a Ga dangling bond (backed by three N) near the interface of SiO2 on the polar faces of Al0.25Ga0.75N (0.6 Å into the Al0.25Ga0.75N from interface 1, the metal face, (0001), of Al0.25Ga0.75N against SiO2, total charge 0, reaction: Ga• + HCl → Ga-Cl + H) was studied in HSE06 (remark: one path at one site in one model; the released atom ends up bonded, not free; an end point may not be fully relaxed; may include a change elsewhere in the stack; the path dips below its start; not checked against measurements), where its EFS − EIS equals -0.65 eV.
Within RPBE + a Boltzmann size-effect model, Pt5AgSi (P4/mmm, no. 123) (orientation-averaged, single crystal, diffuse surface scattering (p = 0)) (remark: not checked against measurements; its bulk resistivity comes from a calculation that missed its lab check) is found to have an electrical resistivity at T = 295 K for a square cross-section interconnect line with 5 nm width of 33.3 μΩ-cm, an electrical resistivity at T = 295 K for a square cross-section interconnect line with 10 nm width of 24.3 μΩ-cm, an electrical resistivity at T = 295 K for a square cross-section interconnect line with 20 nm width of 19.6 μΩ-cm and an electrical resistivity at T = 295 K for a square cross-section interconnect line with 50 nm width of 16.9 μΩ-cm.
Within ωB97M-V//PBE0-D3(BJ), the gas-phase reaction SiH3(NiPr2) → SiH4 + iPrN=CMe2 (remark: not checked against measurements) is found to have a molar enthalpy of reaction, Δ_rH_m, at 298 K of 107.8 kJ mol⁻¹, a Gibbs free energy change of the reaction at 298 K and 1 bar of 61 kJ mol⁻¹, a Gibbs free energy change of the reaction at 500 K and 1 bar of 29 kJ mol⁻¹ and a Gibbs free energy change of the reaction at 700 K and 1 bar of -2 kJ mol⁻¹.
An As-for-O substitution (As_O) in baddeleyite-type HfO2 (threefold O site, charge -1, As relaxed off the site, no free-carrier scattering, 1e20 defects/cm³, axes a < b < c) was studied in HSE06 (partly with r2SCAN force constants) + T-matrix and Boltzmann transport (remark: the same calculation in r2SCAN missed its lab check on dopants that give free carriers; the defect's scattering is probably a little low; the host's anharmonic force constants fit less well than usual), where its a-axis phonon thermal conductivity at 300 K equals 9.67 W/m-K, its κL along b at 300 K equals 10.0 W/m-K and its lattice thermal conductivity perpendicular to the ab plane at 300 K equals 8.46 W/m-K.
the gas-phase dissociative electron attachment e⁻ + Rh(Me-amd)(C2H4) → Rh(C2H4) + Me-amd⁻ (Me-amd: N,N'-dimethylacetamidinato) was studied in B2GP-PLYP-D3(BJ)//ωB97X-D3(BJ) (remark: not checked against measurements), where its 0 K thermochemical threshold energy equals 1.58 eV.
Within transition-state theory on r2SCAN+rVV10, the reaction Hacac → C5H7O2* + H* (by C-H scission, with further changes of bonds; Hacac = acetylacetone (enol)) on bare C54-TiSi2(001) (1.57 nm² cell, gas at 10 Pa) (remark: this method missed its lab check on sticking probabilities; the slab has a lower form; with estimated vibrations) is found to have a log10(A / s⁻¹) for the reaction from the adsorbed state at 250 °C of 12.0 and a common logarithm of the forward reaction rate coefficient (per second, from the adsorbed state) at 250 °C of -0.8.
Within ωB97X-D3(BJ), gaseous TaH2Cl2⁻ (triplet, anion of: dichlorodihydridotantalum) is found to have a zero-point energy correction of 0.341 eV, a lowest harmonic vibrational wavenumber of 64 cm-1 and a max. harmonic vib. freq. of 1735 cm-1.
a free-standing (210) slab of antipolar orthorhombic (Pbca) ZrO2 with 8 cation layers (indices defined for lattice constants 10.1, 5.3, 5.1 Å, nothing adsorbed) was studied in one-shot HSE06 on r2SCAN+rVV10 orbitals and geometries (remark: not checked against measurements; the k-mesh can miss a band edge), where its IP (average of both sides) equals 6.65 eV, its depth of the conduction band minimum below the vacuum level, averaged over both faces equals 1.47 eV and its calculated band gap (counting any surface states) equals 5.2 eV.
A Ga atom (neighbours O at 1.83, 1.86, 1.87 and 1.90 Å; nearest metal Zn at 3.16 Å; 2.92 Å from the defect) at interstitial H (charge +1; as a hydroxyl; nearest metals Ga at 2.4 Å, In at 2.6 Å, Zn at 2.7 Å, Zn at 2.7 Å and Ga at 2.9 Å) in melt-quenched amorphous InGaZnO4 (quench rate 3 K/ps) was studied in HSE06 on r2SCAN geometries (remark: such values missed their lab check; a learned potential made the glass), where its ⁷¹Ga QCC (C_Q) equals 12.4 MHz and its ηQ equals 0.09.
Within optB88-vdW//rev-vdW-DF2, SiCl2 on Si-terminated Mo5Si3(110) (remark: the same calculation in rev-vdW-DF2 missed its lab check on binding energies) is found to have a harmonic ΔG_ads at 200 °C, 10 Pa of -1.25 eV, a harmonic ΔG_ads at 300 °C, 10 Pa of -0.99 eV and a harmonic ΔG_ads at 400 °C, 10 Pa of -0.74 eV.
the gas-phase dissociative electron attachment e⁻ + TiCp2Me2 → TiCpMe2⁻ + Cp was studied in r2SCAN-D4//ωB97X-D3(BJ) (remark: not checked against measurements), where its 0 K thermochemical threshold energy equals 2.60 eV.
Within r2SCAN+rVV10, ZrO2:In (6.25 cat%) in the monoclinic P21/c phase with compensating V_O on 1.56% of sites (polar-phase (111) in-plane lattice, ε∥ = +2%, this phase in its lowest-energy epitaxial orientation, single quasirandom Zr30In2O63 supercell) (remark: not checked against measurements) is found to have a mean static dielectric constant at fixed strain of 20.8, a static κ normal to the film at fixed strain, with the long axis about 55° and the 2-fold axis about 55° off the film normal and the normal in the obtuse angle of 21.4, an average high-frequency dielectric constant ε∞ of 4.98, a lowest principal static κ at fixed strain of 18.1, an intermediate principal static κ at fixed strain of 21.7 and an ε_max^S (static, largest principal value) of 22.8.
Within r2SCAN, Os vacancy in Os2Al3 (I4/mmm) (remark: not checked against measurements; a lower path may exist; uses lower magnetic states in which it wasn't relaxed) is found to have a migration volume in the basal plane of 0.7 Å^3, a Vineyard prefactor of the jump rate, basal-plane hop of 0.39 THz and a modulus of the saddle-point imaginary phonon frequency for migration perpendicular to the c axis of 2.3 THz.
(0001)-oriented wurtzite AlN between shorted (110)-oriented platinum electrodes (tFE = 8 cation layers, Pt (FCC) strained to match the FE, single domain, abrupt metal/FE interfaces) was studied in r2SCAN+rVV10 (remark: not checked against measurements), where its lower principal value of the electrode's lattice-mismatch strain when fitted to the film (positive if stretched) equals -3.5 % and its electrode ε1 (higher principal value, matched to film, tensile +) equals -1.5 %.
One impact of a neutral 35 eV Ar atom on bare Mo(110) surface (incident along the normal, on a line that passes 0.87 Å from Mo at the top and 0.84 Å from Mo 2.1 Å below the top, slab at 0 K) was studied in r2SCAN molecular dynamics (remark: one trajectory, not a mean), where its final kinetic energy of the remaining atoms after 197 fs equals 7.88 eV, its net potential energy gained by the end of the 197 fs simulation equals 10.44 eV and its energy dissipated by the damping representing the surrounding solid by the end of the 197 fs run equals 6.49 eV.
the oxygen vacancy with adjacent nitrogen substitution (2 N for 2 O) close to the interface of amorphous SiO2 on amorphous InGaZnO4 (model 2) (6.6 Å from interface 1 on the amorphous InGaZnO4 side) was studied in TASK (remark: one site in one model; one charge is only metastable; the glass itself may hold the carrier; the defect moves or rebonds away from this site; an unsure charge correction; the same calculation in HSE06 missed its lab check), where its Fermi level above the amorphous InGaZnO4 VBM at which charge states +2 and +1 have equal formation energy equals 3.19 eV.
the reaction MoCl4I(g) + e⁻ → MoCl3I⁻(g) + Cl(g) was studied in CCSD(T)//ωB97X-D3(BJ) (remark: not checked against measurements; some of this molecule's thresholds have a large triples correction), where its 0 K thermochemical threshold energy equals -0.97 eV.
Within ωB97M-V/C-PCM//B3LYP-D4, wet-chemical oxidation by aqueous HO2⁻ of the Ge-H bond in Ge(GeH3)F2-H (cluster model for germanium) (3 additional explicit water molecules, 1 M etchant, stepwise oxidation, alternative to the lowest pathway found) (remark: this method missed its lab check; probably too high, as this functional overestimates saddles with a long O-O bond; ωB97M-V's barriers for Ge and SiGe are far above those from measured etch rates) is found to have a Gibbs free energy of activation ΔG‡ at 25 °C for the greatest climb from the reactants or any previously reached minimum of 146.3 kJ mol⁻¹.
the gas-phase dissociative ionization e⁻ + SiH2(iPr) → SiH2 + iPr⁺ + 2 e⁻ was studied in B2GP-PLYP-D3(BJ)//ωB97X-D3(BJ) (remark: not checked against measurements), where its 0 K thermochemical threshold energy equals 9.80 eV.
interstitial H in amorphous In-Ga-Zn oxide (In:Ga:Zn = 2:1:1) (32 sampled sites that can trap electrons, Fermi level at the conduction band minimum) was studied in r2SCAN (remark: a learned potential made the glass), where its sites stable in the +1 charge state, as a share of all sites equals 100 %.
Within r2SCAN on HSE06 geometries, the complex formed by interstitial C and a P-for-Si substitution (C_i–P_Si) in 4H-SiC (4H polytype, charge 0, spin 1/2, on the hexagonal site of Si, about Cs symmetry, nucleus: P with 4 C at 1.67 to 1.82 Å, part of the defect, 1.67 Å from the atom with the most spin) (remark: the isotropic part lacks core polarization) is found to have a ³¹P isotropic hyperfine interaction a_iso of -52.3 MHz and an axial hyperfine parameter b of phosphorus-31 (with A∥ = a + 2b) of -4.37 MHz.
A Mn-for-In substitution (Mn_In) in bixbyite In2O3 (Ia-3, no. 206) (24d site, 6 oxygen neighbours, average distance 2.19 Å, growth conditions that minimize the formation energy, with manganese at -2.98 eV and indium at -2.22 eV relative to the pure elements) was studied in r2SCAN with HSE06 band edges (remark: not checked against measurements), where its formation energy (charge +2, Fermi level at VBM) equals -2.13 eV.
Al(CH3CH(CH3)O)(N(CH3)2)2 adsorbed on Al-terminated Al3Ti(110) was studied in rev-vdW-DF2, where its carbon–oxygen bond length in the adsorbate equals 1.46 Å, its aluminum–nitrogen bond length in the adsorbate equals 1.99 Å and its maximum C–N bond distance in the adsorbate equals 1.48 Å.
Within ωB97M-V//ωB97X-D3(BJ), the gas-phase dissociative ionization e⁻ + SbMe2 → SbMe⁺ + CH3 + 2 e⁻ (remark: not checked against measurements) is found to have a 0 K thermochemical threshold energy of 10.17 eV.